Calculated properties

We ran SCAN on HfZrO4 [R-3m] (at 3 GPa) and found that its hole effective mass (harmonic mean over directions) is 0.705 m0.

When AlGaO3 [R3m] is calculated with r2SCAN+D3(BJ) (remark: doubtful), the hole effective mass (harmonic mean over directions) is 1.335 m0.

We ran PBE+D3 on GeIn2O7Si [Cm] and found that its hole effective mass (harmonic mean over directions) is 2.101 m0.

We ran r2SCAN+rVV10 on defect chalcopyrite Al2CdTe4 [I-4] (-3% biaxial strain parallel to (001)) and found that its hole effective mass (harmonic mean over directions) is 0.292 m0.

We ran PBE on BaO6PbSnZr [Pmm2] (remark: doubtful) and found that its hole effective mass (harmonic mean over directions) is 1.742 m0.

We ran PBEsol on LuGa2AlO6 [Cm] and found that its hole effective mass (harmonic mean over directions) is 0.901 m0.

When LiNbO3-type ZnGeO3 [R3c] (-1% biaxial strain in the (10-10) plane) is calculated with GLLB-SC, the hole effective mass (harmonic mean over directions) is 3.242 m0.

We ran PBEsol on MgMn3Se4 [P-4m2] (remark: doubtful) and found that its hole effective mass (harmonic mean over directions) is 2.580 m0.

We ran PBE on O8Ti3V [Cm] (remark: doubtful) and found that its hole effective mass (harmonic mean over directions) is 4.626 m0.

We ran LDA on PbS2Zn [Cm] (+1.5% biaxial strain in (010), no Poisson relaxation) and found that its hole effective mass (harmonic mean over directions) is 0.510 m0.

We ran r2SCAN on HfO8TiZr2 [C222] (-1% uniaxial strain parallel to [100]) (remark: doubtful) and found that its hole effective mass (harmonic mean over directions) is 2.986 m0.

When O7TaY3 [Cmcm] is calculated with optB88-vdW, the hole effective mass (harmonic mean over directions) is 1.753 m0.